Compound, Space group, System, Theory, Remark, Result
reaction Ru(Cp)* → Ru(cyclo[CCHCHCHCH])* + H* on Ru(10-11), -, -, harmonic transition-state theory on RPBE//rev-vdW-DF2, "an adsorbate's ring lies on the surface, and has nearly left its metal", "common logarithm of the rate constant of the back reaction in s⁻¹ per site, at 300 °C and unit coverages 6.9"
InN(10-10) surface without adsorbates, -, "reaction N2H4(g) → N2H3* + H* (dissociative adsorption; N2H3 goes to the In atom and H to the N atom) at two bonded surface atoms (bare In and bare N), 1.61 nm² surface cell", RPBE//r2SCAN+rVV10, r2SCAN+rVV10 missed its lab check on barriers, activation barrier relative to the adsorbed state 0.64 eV; saddle-point energy relative to the separated reactants -0.39 eV; activation energy for the back reaction 1.54 eV
gas-phase oxidative-addition pathway from Rh(CH2CHCH2)(CO) + CH3OH to RhH(CH2CHCH2)(CH3O)(CO), -, -, r2SCAN-D4//ωB97X-D3(BJ), the same calculation in ωB97M-V missed its lab check on activation energies, enthalpy barrier at 298 K with respect to the free reactants on the singlet potential energy surface 5.6 kJ/mol
triclinic ordered GeSe0.25S0.75, "P-1, #2", "Si_S center, ordered alloy, Wyckoff position 2i, CN = 3 (Ge), d_avg = 2.44 Å, Δμ = 0 relative to the pure elements", DFT-HSE06, not checked against measurements, energy of formation for net charge -2 with the electron chemical potential at the VBM 4.01 eV
amorphous InGaZnO_x (In/Ga/Zn molar ratio 5/1/3), -, "H atom (of a hydroxyl; nearest O at 0.977 and 2.06 Å; its O has Zn at 2.10 Å (which has 5 O), In at 2.16 Å (6 O), In at 2.23 Å (5 O)) at interstitial H (charge +1; as a hydroxyl; nearest metals Zn at 2.4 Å, Zn at 2.5 Å, Zn at 2.5 Å, In at 2.6 Å and In at 2.7 Å)", DFT-r2SCAN, "such values missed their lab check, which had only other elements; a learned potential made the glass; the structure isn't a minimum in HSE06; includes a lasting rearrangement of the glass", NQCC C_Q for ²H 0.261 MHz; asymmetry parameter of the nuclear quadrupole interaction 0.02
α-GaN, -, "Va_N-Fe_Ga pair, net magnetization 5 μB (q = +1), 4 μB (q = 0)", DD-r2SCAN, "from an extrapolated curve; such barriers missed their lab check, and real ones can be far lower", classical barrier for electron capture at charge state +1 (configuration-coordinate diagram) 0.93 eV
bixbyite In2O3, "Ia-3, #206", "Tc_In center, 6-fold O-coordinated In site, mean distance 2.19 Å, total magnetic moment 1 μB for q = +3 and 2 μB for q = +2", r2SCAN + one-dimensional multiphonon theory with HSE06 coupling, "from an extrapolated curve; other routes probably dominate; depends on where the coupling is taken; such values missed their lab check badly, and real capture can be far faster", "direct non-radiative multiphonon capture cross-section for electrons at 300 K, defect initially in charge state +3 2.1e-16 cm²"
a-InZnO (In:Zn = 5:1), -, "O atom (neighbours In at 2.10 Å (which has 5 O), In at 2.11 Å (6 O), In at 2.14 Å (5 O), In at 2.34 Å (6 O); 2.11 Å from the defect) at an O vacancy (charge +2; the missing O was bonded to 4 In; nearest metals In at 2.1 Å, In at 2.4 Å, In at 2.6 Å, In at 3.1 Å and In at 3.1 Å)", LAK with a full core hole on r2SCAN geometries, such values missed their lab check; a learned potential made the glass, shift in the O K-edge absorption threshold with respect to the same atom without the defect 0.35 eV; O K-edge NEXAFS centroid shift referenced to the same atom without the defect -0.01 eV
β-Si3N4(0001) with 6.0 NH2/nm² and 6.0 NH/nm², -, "band of the scissor of NH2 bonded to Hf and Si (3 modes per cell) at the reacting site after the step N-H* + HfCl4 → N-HfCl3* + HCl, cell area 1.5 nm²", rev-vdW-DF2, not checked against measurements; the product may have lower forms, IR intensity per cell from the dynamic dipole normal to the surface 28 km/mol
bare monoclinic HfO2(-111), -, "surface Hf atom (bonded to 6 O, and to Cl of the adsorbate; 1.3 Å below the adsorbate-free surface's top heavy atom; one of 3 alike) beside reacted SiMe2Cl2 (split into C2H6ClSi (on Hf and O) and Cl (on Hf)), coverage 0.76 per nm²", r2SCAN ΔSCF on r2SCAN+rVV10 geometries, "its lab check passed, but had no case like this; other products may be lower; less sure for a transition metal in a compound", Hf 4f7/2 core-level shift with respect to the substrate line 0.14 eV; initial-state contribution to the Hf 4f7/2 core-level shift relative to the substrate peak 0.11 eV; final-state (screening) contribution to the Hf 4f7/2 binding energy shift from the substrate line 0.03 eV
cubic Au, "Fm-3m, #225", "free-standing (111) nanofilm (thickness 0.71 nm), slab of 3 atomic layers, ordered N adlayer (6.8 atoms/nm²) on the top surface, 300 K, transport along [1-21]", PBEsol + non-self-consistent spin-orbit coupling on rescaled r2SCAN geometries, not checked against measurements, ballistic-limit G/W 5.34 G₀/nm; ballistic electrical conductance divided by cross-section area 0.585 ×10¹⁵ S/m²; conductance per unit cross section relative to bulk in the ballistic limit 0.662; fraction of bulk conductivity at the same constant scattering time 0.373; ballistic conductance ratio G/G_clean (same crystallographic direction) 0.636
the gas-phase protolysis Si(NH2)3(OCH3) + NH3 → Si(NH2)4 + CH3OH, -, -, transition-state theory with Eckart tunneling on ωB97M-V//ωB97X-D3(BJ), this method missed its lab check on rates, log10(k_∞/cm³ molecule⁻¹ s⁻¹) at 100 °C -30.6; log10(k_∞/cm³ molecule⁻¹ s⁻¹) at 200 °C -27.2; log10(k_∞/cm³ molecule⁻¹ s⁻¹) at 300 °C -25.0; log10(k_∞/cm³ molecule⁻¹ s⁻¹) at 400 °C -23.3
a-GaZnO (Ga:Zn = 1:1), -, "O atom (neighbours Ga at 1.84 Å (which has 4 O), Ga at 1.85 Å (4 O), Ga at 2.01 Å (5 O)), pristine, quenched model 4", DFT-r2SCAN, not checked against measurements; a learned potential made the glass, "O 1s binding energy shift in the initial-state approximation, relative to the O mean in the pristine film 0.28 eV"
amorphous InGaZnO_x (In/Ga/Zn molar ratio 2/3/1), -, "O atom (bonded to 3 In; 3.07 Å from the defect) at interstitial H (charge -1; as H on metal; nearest metals In at 2.0 Å, In at 2.0 Å, Ga at 2.6 Å, Zn at 3.2 Å and In at 3.3 Å)", HSE06 on r2SCAN geometries, such values missed their lab check; a learned potential made the glass; usually not the lowest form at this charge, C_Q (e²qQ/h) of ¹⁷O 6.03 MHz
(101) facet of SiO2 in the α-cristobalite phase capped with 4.9 F per nm², -, "C atom (bonded to 3 H and C; one of 2 alike) of intact adsorbed AlMe2(OiPr), adsorbed at an areal density of 0.61/nm²", PBEsol ΔSCF on r2SCAN+rVV10 geometries, not checked against measurements, shift in carbon 1s binding energy from that of carbon bonded to 3 H and one C in gaseous dimethylaluminium isopropoxide 0.80 eV
aqueous oxidation of the Ge-Ge bond of Ge(OGeH3)3-GeH3 (a cluster model of germanium under its native oxide) by peracetic acid, -, "3 additional explicit water molecules, 1 M etchant, stepwise oxidation", PBE0-D3(BJ)/SMD//B3LYP-D4, "this method missed its lab check; the change with temperature is unreliable; B3LYP-D4 and ωB97M-V disagree, so the saddle may be misplaced; ωB97M-V's barriers for Ge and SiGe are far above those from measured etch rates", "log₁₀(k_TST/s⁻¹) per bond (80 °C, [etchant] = 1 M) -2.4"
Mo3Si, Pm-3n, V on Si's site, optB86b-vdW on r2SCAN geometries, not checked against measurements, "defect formation energy of dissolved V, chemical potentials fixed by bulk V and bulk Si 1.44 eV"
amorphous InGaZnO_x (In/Ga/Zn molar ratio 5/1/6), -, "Ga atom (neighbours O at 1.85, 1.86 and 1.91 Å; H at 1.55 Å; nearest metal Zn at 2.96 Å; 1.55 Å from the defect) at an O vacancy holding two H (charge 0; as one H on metal and a hydroxyl; the missing O was bonded to 2 In and 1 Ga; nearest metals Ga at 1.9 Å, In at 2.3 Å, In at 2.5 Å, Zn at 3.2 Å and Zn at 3.8 Å)", LAK ΔSCF on r2SCAN geometries, not checked against measurements; a learned potential made the glass; it may ionize in a larger cell, ΔE_B(Ga 2p) with respect to the pristine-film Ga average 0.17 eV
"loss of CH3CH(CH2)CH3 from adsorbed Zr(CH3CH(CH2)CH3)Br3, giving ZrBr3* + CH3CH(CH2)CH3* on Al-terminated D023-ZrAl3(110)", -, -, rev-vdW-DF2, this method missed its lab check, activation energy from the adsorbed reactant 0.50 eV
AlN(10-10) fully covered with Al–NH2 and N–H groups (one adsorbate per top-layer Al or N), -, "band of the symmetric N-H stretch of weakly hydrogen-bonded NH2 bonded to Al (2 modes per cell) at the reacting site after the step N-H* + N-Hf(NH2)3* → (N)2Hf(NH2)2* + NH3 (earlier: HfCl4 binds at N-H and loses Cl as HCl, then NH3 replaces the grafted group's Cl with NH2, releasing HCl (three times)), cell area 0.9 nm²", r2SCAN+rVV10, not checked against measurements; the product may have lower forms, IR intensity per cell from the dynamic dipole normal to the surface 0.0 km/mol
Ge monovacancy in the vicinity of the Si0.75Ge0.25(110)/SiO2 interface with Si0.75Ge0.25 epitaxially strained to Si, -, "d = 4.6 Å from interface 2 into Si0.75Ge0.25, NN: 4 Si", TASK, one site in one model; a nearby site is lower; a lower state of another sort isn't counted; includes a wider rearrangement of the stack; the carrier is trapped on other atoms nearby; its rebonding leaves an atom further out short of a bond; the same calculation in HSE06 missed its lab check, effective U for charge state -1 -3.24 eV
an extra O atom in amorphous Cu50Zr50, -, "mean over cells, without zero-point energy", RPBE on rescaled r2SCAN geometries, not checked against measurements; for H in metallic glasses such barriers are mostly above the measured ones; a learned potential made the glass, per-atom permeation barrier with respect to gaseous triplet O2 -3.36 eV
rutile GeO2, "P4_2/mnm, #136", "Va_O-Si_Ge pair, charge +1, spin 1/2, about C2v symmetry, nucleus: O with 1 Si at 1.76 Å and 2 Ge at 1.91 to 1.98 Å, 3.37 Å from the atom with the most spin, mean of 4 alike", DFT-HSE06, this charge is never the stable one, a_iso(¹⁷O) -6.74 MHz; A_dip(¹⁷O) (A∥ = A_iso + 2A_dip) -1.40 MHz; ¹⁷O NQCC 6.57 MHz; nuclear quadrupole coupling asymmetry η 0.20; integrated spin magnetization in the atom's Voronoi volume 0.013 electrons; s-orbital spin population in the atom's PAW sphere 0.001 electrons
an O vacancy near the interface of La-doped HfO2/SiO2 on Si(001), -, "1.0 Å into the amorphous HfO2 from interface 2, the first interface of SiO2 with HfO2, total charge +1, reaction: H in the O vacancy → the vacancy + H on a nearby anion", HISS, one path at one site in one model; an end point may not be fully relaxed; may include a change elsewhere in the stack; the path dips below its start; not checked against measurements, forward barrier height 1.48 eV; reaction energy 0.74 eV